a-Ga-Zn-O (cation ratio Ga:Zn = 2:1), O atom (bonded to 2 Ga and 1 Zn at 1.84 to 2.02 Å), pristine, quenched model 7 by r²SCAN with semicore states (remark: such values missed their lab check; a learned potential made the glass) → quadrupole coupling C_Q of ¹⁷O 6.29 MHz
a-In–Ga–Zn–O with cation ratio In:Ga:Zn = 4:1:1, O atom (bonded to 2 In and 1 Ga; 3.09 Å from the defect) at interstitial H (charge -1; as a hydroxyl; nearest metals In at 2.6 Å, In at 2.6 Å, In at 2.7 Å, Ga at 3.1 Å and In at 3.1 Å) by HSE06 on r²SCAN geometries (remark: such values missed their lab check; a learned potential made the glass; metals trap two of the electrons, and in HSE06 such forms are almost never as stable as charge +1; includes a lasting rearrangement of the glass) → quadrupole coupling C_Q of ¹⁷O 3.72 MHz
amorphous Ga2O3, O atom (bonded to 3 Ga; 3.53 Å from the defect) at interstitial H (charge -1; as H on metal; nearest metals Ga at 1.7 Å, Ga at 1.9 Å, Ga at 2.8 Å, Ga at 3.2 Å and Ga at 3.3 Å) by LAK on r²SCAN geometries (remark: such values missed their lab check; a learned potential made the glass; usually not the lowest form at this charge) → quadrupole coupling C_Q of ¹⁷O 5.97 MHz
a-In–Ga–Zn–O with cation ratio In:Ga:Zn = 1:4:1, O atom (bonded to 2 In and 2 Ga; 3.71 Å from the defect) at interstitial H (charge -1; as a hydroxyl; nearest metals Ga at 2.5 Å, Ga at 2.6 Å, In at 2.8 Å, Ga at 2.8 Å and Ga at 3.6 Å) by r2SCAN meta-GGA (remark: such values missed their lab check; a learned potential made the glass; metals trap two of the electrons, and in HSE06 such forms are almost never as stable as charge +1) → quadrupole coupling C_Q of ¹⁷O 3.94 MHz, field-gradient asymmetry η 0.33
a-In-Ga-O (cation ratio In:Ga = 1:2), O atom (bonded to 2 In and 1 Ga; 3.74 Å from the defect) at an O vacancy holding two H (charge +2; as one H on metal and a hydroxyl; the missing O was bonded to 2 In and 1 Ga; nearest metals Ga at 1.9 Å, In at 2.3 Å, In at 2.4 Å, In at 3.4 Å and Ga at 3.5 Å) by HSE06 on r²SCAN geometries (remark: such values missed their lab check; a learned potential made the glass; includes a lasting rearrangement of the glass) → quadrupole coupling C_Q of ¹⁷O 5.14 MHz
a-In–Ga–Zn–O with cation ratio In:Ga:Zn = 10:1:1, O atom (bonded to 3 In and 1 Zn; 3.50 Å from the defect) at interstitial H (charge -1; as H on metal; nearest metals In at 1.8 Å, In at 2.8 Å, Zn at 2.9 Å, Ga at 3.2 Å and In at 3.2 Å) by r2SCAN meta-GGA (remark: such values missed their lab check; a learned potential made the glass; usually not the lowest form at this charge; includes a lasting rearrangement of the glass) → quadrupole coupling C_Q of ¹⁷O 2.51 MHz, field-gradient asymmetry η 0.61
amorphous In-Ga-Zn oxide (In:Ga:Zn = 2:3:1), O atom (bonded to 2 In and 1 Zn; 2.99 Å from the defect) at interstitial H (charge +1; as a hydroxyl; nearest metals Ga at 2.3 Å, Zn at 2.5 Å, In at 2.6 Å, Ga at 3.0 Å and In at 3.2 Å) by HSE06 on r²SCAN geometries (remark: such values missed their lab check; a learned potential made the glass) → quadrupole coupling C_Q of ¹⁷O 4.78 MHz
a-In–Ga–Zn–O with cation ratio In:Ga:Zn = 2:1:3, O atom (bonded to 1 In, 1 Ga and 2 Zn; 3.19 Å from the defect) at an O vacancy holding one H (charge +1; as H on metal; the missing O was bonded to 2 In and 1 Ga; nearest metals In at 2.1 Å, In at 2.3 Å, Ga at 2.7 Å, Zn at 3.0 Å and Ga at 3.2 Å) by HSE06 on r²SCAN geometries (remark: such values missed their lab check; a learned potential made the glass; includes a lasting rearrangement of the glass) → quadrupole coupling C_Q of ¹⁷O 1.64 MHz
a-In–Ga–Zn–O with cation ratio In:Ga:Zn = 3:2:1, O atom (bonded to 3 In; 3.09 Å from the defect) at an O vacancy holding two H (charge +2; as one H on metal and a hydroxyl; the missing O was bonded to 3 In and 1 Ga; nearest metals In at 2.1 Å, In at 2.2 Å, Ga at 2.4 Å, In at 2.4 Å and Ga at 3.7 Å) by LAK on r²SCAN geometries (remark: such values missed their lab check; a learned potential made the glass) → quadrupole coupling C_Q of ¹⁷O 4.91 MHz
amorphous In-Zn oxide (In:Zn = 1:3), O atom (bonded to 1 In and 3 Zn; to 2 In and 2 Zn without the defect; 3.86 Å from the defect) at interstitial H (charge -1; as a hydroxyl; nearest metals Zn at 2.4 Å, Zn at 2.9 Å, In at 2.9 Å, Zn at 2.9 Å and In at 3.0 Å) by LAK on r²SCAN geometries (remark: such values missed their lab check; a learned potential made the glass; it may ionize in a larger cell; metals trap two of the electrons, and in HSE06 such forms are almost never as stable as charge +1; includes a lasting rearrangement of the glass; the sign means little, as η is near 1) → quadrupole coupling C_Q of ¹⁷O 2.81 MHz
amorphous In-Zn oxide (In:Zn = 5:1), O atom (bonded to 4 In; 3.45 Å from the defect) at an O vacancy (charge +2; the missing O was bonded to 3 In; nearest metals In at 1.9 Å, In at 2.0 Å, In at 2.2 Å, In at 3.7 Å and In at 3.9 Å) by r2SCAN meta-GGA (remark: such values missed their lab check; a learned potential made the glass) → quadrupole coupling C_Q of ¹⁷O 2.66 MHz, field-gradient asymmetry η 0.83
amorphous In-Ga-Zn oxide (In:Ga:Zn = 1:1:2), O atom (bonded to 3 In and 1 Zn; 3.96 Å from the defect) at an O vacancy with one H 3.7 Å away (charge -1; as H on metal; the missing O was bonded to 2 Ga and 1 Zn; the metals nearest to the vacant site are Zn at 1.4 Å, In at 1.9 Å, Zn at 2.3 Å, Ga at 3.0 Å and Zn at 3.3 Å) by r2SCAN meta-GGA (remark: such values missed their lab check; a learned potential made the glass; metals trap two of the electrons, and in HSE06 such forms are almost never as stable as charge +1) → quadrupole coupling C_Q of ¹⁷O -1.73 MHz, field-gradient asymmetry η 0.88
a-In-Zn-O (cation ratio In:Zn = 1:2), O atom (bonded to 3 In; 2.99 Å from the defect) at interstitial H (charge -1; as a hydroxyl; nearest metals In at 2.4 Å, Zn at 2.5 Å, Zn at 2.5 Å, In at 2.6 Å and Zn at 3.4 Å) by HSE06 on r²SCAN geometries (remark: such values missed their lab check; a learned potential made the glass; it may ionize in a larger cell; metals trap two of the electrons, and in HSE06 such forms are almost never as stable as charge +1) → quadrupole coupling C_Q of ¹⁷O 5.51 MHz
amorphous In2O3, O atom (bonded to 3 In; to 4 In without the defect; 2.77 Å from the defect) at interstitial H (charge -1; as a hydroxyl; nearest metals In at 2.5 Å, In at 2.7 Å, In at 2.8 Å, In at 2.9 Å and In at 2.9 Å) by LAK on r²SCAN geometries (remark: such values missed their lab check; a learned potential made the glass; it may ionize in a larger cell; metals trap two of the electrons, and in HSE06 such forms are almost never as stable as charge +1; includes a lasting rearrangement of the glass) → quadrupole coupling C_Q of ¹⁷O 4.77 MHz
a-Ga-Zn-O (cation ratio Ga:Zn = 5:1), O atom (bonded to 3 Ga; 3.08 Å from the defect) at interstitial H (charge +1; as a hydroxyl; nearest metals Ga at 2.5 Å, Ga at 2.5 Å, Ga at 2.8 Å, Zn at 3.1 Å and Zn at 3.3 Å) by HSE06 on r²SCAN geometries (remark: such values missed their lab check; a learned potential made the glass) → quadrupole coupling C_Q of ¹⁷O 5.28 MHz
amorphous InGaZnO4 of low density (5.24 g/cm³), O atom (bonded to 1 In, 1 Ga and 1 Zn; 2.89 Å from the defect) at an O vacancy holding two H (charge 0; as two H on metals; the missing O was bonded to 1 In, 1 Ga and 1 Zn; nearest metals Ga at 1.7 Å, Zn at 2.0 Å, In at 2.6 Å, Zn at 3.0 Å and In at 3.6 Å) by LAK on r²SCAN geometries (remark: such values missed their lab check; a learned potential made the glass; includes a lasting rearrangement of the glass) → quadrupole coupling C_Q of ¹⁷O -4.05 MHz
amorphous In-Ga oxide (In:Ga = 1:1), O atom (bonded to 1 In and 2 Ga; 2.12 Å from the defect) at an O vacancy holding one H (charge +1; as H on metal; the missing O was bonded to 3 Ga; nearest metals Ga at 1.7 Å, Ga at 2.0 Å, Ga at 2.3 Å, Ga at 3.3 Å and In at 3.5 Å) by r2SCAN meta-GGA (remark: such values missed their lab check; a learned potential made the glass) → quadrupole coupling C_Q of ¹⁷O 5.80 MHz, field-gradient asymmetry η 0.27
amorphous Ga-Zn oxide (Ga:Zn = 1:5), O atom (bonded to 4 Zn; 3.04 Å from the defect) at an O vacancy (charge +2; the missing O was bonded to 4 Zn; nearest metals Zn at 1.6 Å, Zn at 1.9 Å, Zn at 2.2 Å, Zn at 2.5 Å and Zn at 3.1 Å) by HSE06 on r²SCAN geometries (remark: such values missed their lab check; a learned potential made the glass; includes a lasting rearrangement of the glass; the sign means little, as η is near 1) → quadrupole coupling C_Q of ¹⁷O 1.67 MHz
a-In-Ga-O (cation ratio In:Ga = 2:1), O atom (bonded to 2 In and 1 Ga; 3.91 Å from the defect) at interstitial H (charge +1; as a hydroxyl; nearest metals Ga at 2.4 Å, Ga at 2.4 Å, Ga at 2.4 Å, In at 2.8 Å and In at 2.9 Å) by LAK on r²SCAN geometries (remark: such values missed their lab check; a learned potential made the glass) → quadrupole coupling C_Q of ¹⁷O 4.90 MHz
a-In-Zn-O (cation ratio In:Zn = 2:1), O atom (bonded to 3 In and 1 Zn at 1.94 to 2.22 Å), pristine, quenched model 4 by LAK on r²SCAN geometries (remark: such values missed their lab check; a learned potential made the glass) → quadrupole coupling C_Q of ¹⁷O -2.53 MHz
amorphous In-Ga-Zn oxide (In:Ga:Zn = 1:3:6), O atom (bonded to 1 Ga and 2 Zn; 2.68 Å from the defect) at an O vacancy holding one H (charge -1; as H on metal; the missing O was bonded to 4 Zn; nearest metals Zn at 1.6 Å, Zn at 1.8 Å, Zn at 1.8 Å, Zn at 2.3 Å and Zn at 3.1 Å) by r2SCAN meta-GGA (remark: such values missed their lab check; a learned potential made the glass; metals trap two of the electrons, and in HSE06 such forms are almost never as stable as charge +1) → quadrupole coupling C_Q of ¹⁷O 3.50 MHz, field-gradient asymmetry η 0.42
a-In-Zn-O (cation ratio In:Zn = 1:5), O atom (bonded to 4 Zn; 2.99 Å from the defect) at an O vacancy holding one H (charge -1; as H on metal; the missing O was bonded to 1 In and 3 Zn; nearest metals Zn at 1.8 Å, Zn at 2.0 Å, Zn at 2.2 Å, In at 2.7 Å and Zn at 3.0 Å) by LAK on r²SCAN geometries (remark: such values missed their lab check; a learned potential made the glass; it may ionize in a larger cell; metals trap two of the electrons, and in HSE06 such forms are almost never as stable as charge +1; includes a lasting rearrangement of the glass) → quadrupole coupling C_Q of ¹⁷O -1.99 MHz
a-In-Ga-O (cation ratio In:Ga = 3:1), O atom (bonded to 3 In and 1 Ga at 2.10 to 2.21 Å) (the lower in coupling of 2 such), pristine, quenched model 8 by LAK on r²SCAN geometries (remark: such values missed their lab check; a learned potential made the glass) → quadrupole coupling C_Q of ¹⁷O -1.63 MHz
a-In-Ga-O (cation ratio In:Ga = 1:5), O atom (bonded to 3 Ga; 1.72 Å from the defect) at an O vacancy (charge +2; the missing O was bonded to 3 Ga; nearest metals Ga at 1.9 Å, Ga at 1.9 Å, Ga at 2.0 Å, Ga at 3.5 Å and Ga at 3.6 Å) by LAK on r²SCAN geometries (remark: such values missed their lab check; a learned potential made the glass) → quadrupole coupling C_Q of ¹⁷O 4.62 MHz
a-Ga-Zn-O (cation ratio Ga:Zn = 1:2), O atom (bonded to 1 Ga and 2 Zn; 2.82 Å from the defect) at interstitial H (charge +1; as a hydroxyl; nearest metals Zn at 2.3 Å, Zn at 2.5 Å, Ga at 2.6 Å, Zn at 2.8 Å and Zn at 2.9 Å) by LAK on r²SCAN geometries (remark: such values missed their lab check; a learned potential made the glass; the sign means little, as η is near 1) → quadrupole coupling C_Q of ¹⁷O -2.92 MHz
a-Ga-Zn-O (cation ratio Ga:Zn = 1:1), O atom (bonded to 2 Ga and 1 Zn; 2.24 Å from the defect) at interstitial H (charge -1; as H on metal; nearest metals Ga at 1.5 Å, Zn at 2.8 Å, Zn at 2.9 Å, Ga at 3.1 Å and Ga at 3.2 Å) by LAK on r²SCAN geometries (remark: such values missed their lab check; a learned potential made the glass; usually not the lowest form at this charge) → quadrupole coupling C_Q of ¹⁷O 4.54 MHz
a-In–Ga–Zn–O with cation ratio In:Ga:Zn = 1:2:1, O atom (bonded to 1 In, 1 Ga and 1 Zn; 3.25 Å from the defect) at interstitial H (charge -1; as a hydroxyl; nearest metals Ga at 2.3 Å, Ga at 2.4 Å, In at 2.5 Å, Ga at 2.6 Å and In at 2.9 Å) by LAK on r²SCAN geometries (remark: such values missed their lab check; a learned potential made the glass; metals trap two of the electrons, and in HSE06 such forms are almost never as stable as charge +1; includes a lasting rearrangement of the glass; the sign means little, as η is near 1) → quadrupole coupling C_Q of ¹⁷O -4.19 MHz